Simulation summary

Task: estimate the PBE result for a neutral H interstitial in B2 RuAl (Pm-3m) (32-atom cell, Ru-rich) (remark: doubtful: it includes the strain energy of another functional's geometry).
Answer: E_f 0.5 eV

Q: What does PBE+D3(BJ) give for a neutral Zn monovacancy (V_Zn) in Cd3ZnO4 (P-43m) (vs. pure elements, 32 atoms/cell) (remark: doubtful: it includes the strain energy of another functional's geometry)?
A: The E_f is 6.3 eV.

Task: estimate the PBEsol result for a neutral Al-on-Ga antisite defect (Al_Ga) (site 3 of 4) in AlGa2P3 (P3m1) (vs. pure elements, 48 atoms/cell).
Answer: E_f -0.3 eV

Task: estimate the PBE result for a neutral Hf monovacancy (V_Hf) (site 1 of 2) in ZrHf3O8 (P-42m) (vs. pure elements, 24 atoms/cell) (remark: doubtful: it includes the strain energy of another functional's geometry).
Answer: E_f 16.4 eV

Q: What does PET-OMat-S (machine-learned potential) give for a neutral Al vacancy in In2GaAlAs4 (R3m) (32-atom cell, from the pure elements)?
A: The E_f is 3.3 eV.

Task: estimate the PET-MAD-S 1.6 (machine-learned potential) result for a neutral Al monovacancy (V_Al) (next to 8 Al, 3 Nb and 1 Ti) in Al6NbTi (C2/m) (vs. pure elements, 24 atoms/cell).
Answer: E_f 2.4 eV

Q: What does SCAN give for a neutral Ge monovacancy (V_Ge) (site 4 of 5) in Ge7Si (Pmm2) (in-plane biaxial strain of +3%, (100) orientation (pseudocubic {110}), 32-atom simulation cell, Si-rich growth conditions) (remark: doubtful: it includes the strain energy of another functional's geometry)?
A: The E_f is 3.7 eV.

Q: What does PBE+D3(BJ) give for a neutral Te-on-S antisite defect (Te_S) (site 1 of 3) in MoWS3Te (P3m1) (vs. pure elements, 24 atoms/cell)?
A: The E_f is 1.3 eV.